Computed values

PBEsol+SOC predicts that a (100) surface slab of Pt4In (t_film ≈ 9 Å, surface ∥ parent {310}_cubic) has a vacuum work function of 5.08 eV. DFT-PBEsol gives a (110)-oriented LuZn2 surface [Imma, no. 74] (7.3 Å thick film) a vacuum work function of 3.51 eV. DFT (r2SCAN) gives a (110)-oriented Zr3AuC surface [Cmcm, no. 63] (6.5 Å thick film) a vacuum work function of 3.14 eV. r2SCAN+D3(BJ) gives a (11-20)-oriented CaNbB4 surface [P6/mmm, no. 191] (9.3 Å thick film) a vacuum work function of 3.53 eV. TM gives a (001)-oriented Mo2PtPd6 surface [C2/m, no. 12] (11.6 Å thick film) a vacuum work function of 4.92 eV. DFT-PBEsol predicts that the (001) surface of TiNi4P2 [P42/mnm] (5.3 Å film) has a vacuum work function of 4.72 eV. hybrid DFT (HSE06) predicts that a (11-20)-oriented Co2Pd2Ni surface [R3m, no. 160] (5.2 Å thick film) (remark: doubtful: the run may have ended in a false, metastable or unconverged electronic or spin state) has a vacuum work function of 4.48 eV. DFT (r2SCAN) gives a (010)-oriented Hf2ZrIn3 surface [Cmmm, no. 65] (13.1 Å thick film) a vacuum work function of 3.96 eV. r2SCAN+rVV10 gives a (101)-oriented Nb5Cr4Fe surface [P4/mmm, no. 123] (12.0 Å thick film) a vacuum work function of 3.98 eV. DFT (r2SCAN) gives a (010)-oriented Zr2Mo3Si4 surface [P2_1/c, no. 14] (6.7 Å thick film) a vacuum work function of 3.65 eV. DFT (r2SCAN) gives the (10-10) surface of Ti3Co2Cu3 [P-62m] (16.8 Å film) a vacuum work function of 3.94 eV. DFT (LDA) predicts that the (110) surface of Ni3Sn2Sb [Cmcm] (11.8 Å film) has a vacuum work function of 4.73 eV. HISS predicts that the (101) surface of HfTi2Si2 [P4/mbm] (10.5 Å film) has a vacuum work function of 3.67 eV. DFT-PBEsol gives a (11-20) surface slab of La2Zr3Zn2 (ca. 8 Å thick, in the ordered crystal's own setting) a vacuum work function of 3.38 eV. hybrid DFT (HSE06) gives a neutral vacancy on the P sublattice (V_P) in a sheet of GeP (48-site supercell) (remark: doubtful: a missing or small moment may come from starting with too little spin, or none) a vacuum work function of 5.18 eV. MVS predicts that a (0001)-oriented Ag6Al surface [R-3, no. 148] (9.3 Å thick film) has a vacuum work function of 4.45 eV. hybrid DFT (HSE06) gives the (100) surface of In2AlSb3 [Pmmn] (5.0 Å film) (remark: doubtful) a vacuum work function of 4.49 eV. BLYP gives a (110) surface slab of RhPdZnGa (ca. 8 Å thick, outermost gallium exchanged for cadmium) (remark: doubtful) a vacuum work function of 4.22 eV. hybrid DFT (HSE06) gives a (110)-oriented YScRhPt surface [P4mm, no. 99] (9.4 Å thick film) a vacuum work function of 3.65 eV. DFT (r2SCAN) predicts that the (10-10) surface of GdPdTl [P-62m] (6.7 Å film) has a vacuum work function of 3.41 eV. DFT (r2SCAN) gives a (110) surface slab of MgInSnBi (about 7 Å thick, orientation given in the ordered crystal's axes, with thallium in place of the outermost indium) a vacuum work function of 3.99 eV. DFT (r2SCAN) predicts that a (001)-oriented ordered Ta0.5Nb0.5C surface [I4_1/amd, no. 141] (4.4 Å thick film) (remark: doubtful) has a vacuum work function of 3.19 eV. DFT-PBEsol predicts that a (010)-oriented Y2CoSi2 surface [C2/m, no. 12] (4.1 Å thick film) has a vacuum work function of 3.44 eV. DFT-PBEsol gives a (100) surface slab of Ta4Co5 (around 12 Å thick, {110} surface in the parent cubic setting, substitutional Ni on the outermost Co sites) a vacuum work function of 4.26 eV. DFT-PBEsol gives a (10-10)-oriented Mg2IrAl3 surface [P6_3/mmc, no. 194] (13.6 Å thick film) a vacuum work function of 3.82 eV. hybrid DFT (HSE06) predicts that a (110)-oriented Fe4CoPt2Ni surface [P4mm, no. 99] (9.4 Å thick film) has a vacuum work function of 4.60 eV. DFT-PBEsol predicts that a (11-20)-oriented BaLaPd2Sb2 surface [P-3m1, no. 164] (6.8 Å thick film) has a vacuum work function of 3.82 eV. DFT (LDA) predicts that a (11-20)-oriented Y2SnC surface [R-3m, no. 166] (5.4 Å thick film) has a vacuum work function of 3.08 eV. DFT-PBEsol gives a (100)-oriented Zr3Al2 surface [P4_2/mnm, no. 136] (7.6 Å thick film) a vacuum work function of 3.69 eV. DFT (r2SCAN) gives the (010) surface of Sr2Cu [Pnma] (8.6 Å film) a vacuum work function of 2.69 eV. hybrid DFT (HSE06) predicts that a (10-10)-oriented NaGeSb surface [P6_3mc, no. 186] (10.4 Å thick film) has a vacuum work function of 3.66 eV. DFT (LDA) predicts that a (110)-oriented HfZr2C3 surface [I4/mmm, no. 139] (9.3 Å thick film) has a vacuum work function of 4.28 eV.